r2SCAN predicts that Y2SnS (R3m, rhombohedral) has an imaginary dielectric function ε_2 (interband only) at 0.5 eV of 35, an imaginary dielectric function ε_2 (interband only) at 0.75 eV of 21, an imaginary dielectric function ε_2 (interband only) at 1 eV of 22, an imaginary dielectric function ε_2 (interband only) at 1.25 eV of 26, an imaginary dielectric function ε_2 (interband only) at 1.5 eV of 21 and an imaginary dielectric function ε_2 (interband only) at 2 eV of 18.

r2SCAN gives Ni2HfGe (P63/mmc, hexagonal) an imaginary dielectric function ε_2 (interband only) at 0.5 eV of 3.4, an imaginary dielectric function ε_2 (interband only) at 0.75 eV of 15, an imaginary dielectric function ε_2 (interband only) at 1 eV of 39, an imaginary dielectric function ε_2 (interband only) at 1.25 eV of 30, an imaginary dielectric function ε_2 (interband only) at 1.5 eV of 16 and an imaginary dielectric function ε_2 (interband only) at 2 eV of 15.